DFT results

formula, case, method, remark, log10 of the reverse rate per second at 125 °C, log10 of the reverse rate per second at 400 °C
carbon dangling bond with three silicon back bonds near the interface between SiO2 and the polar surfaces of 4H-SiC, "0.8 Å into the 4H-SiC from interface 2, the C face, (000-1), of 4H-SiC against SiO2, total charge +1, reaction: C-F → bare C + F in a nearby bond", r2SCAN + transition-state theory with a kT/h prefactor, one path at one site in one model; not checked against measurements, 10.1, 11.5